* ordered SnS0.5Se1.5 in P3m1: r²SCAN+D3(BJ) lattice constant a 3.784 angstrom, lattice parameter c 24.62 angstrom
* Y6NiSb2 in P-62m, neutral Y vacancy (11-fold site), 27-atom cell: GGA-PBEsol average outward movement of the atoms coordinating the defect site -0.007 angstrom, maximum atomic displacement in the host lattice 0.373 angstrom
* RbLi2AcBiSb in C2/m: SevenNet-l3i5 (machine-learned potential) average volume per atom 34.1 Å³ per atom
* Ti7Mn2 in C2/m: r²SCAN+rVV10 average volume per atom 15.3 Å³ per atom
* PaCl4 in I41/amd, (001) surface, 11.2 Å film: HSE theoretical Eg 2.11 eV
* ordered Sc0.75In0.25N (0 1 0) surface in Pmmn, 11.3 Å film: r²SCAN average nearest-neighbor distance ⟨dNN⟩ 2.217 angstrom, geometric slab thickness excluding atomic radii 9.204 angstrom, minimum distance between any two atoms 2.168 angstrom
* Nb2B3 (0 0 1) surface in Cmcm, 9.3 Å film: HSE12s theoretical Eg 0.00 eV
* Ni2As in Fm-3m, Ga incorporated on the As sublattice, 25% Ga: HSE electronic DOS in a window of about ±0.4 eV centered on the Fermi energy 0.538 states/eV per atom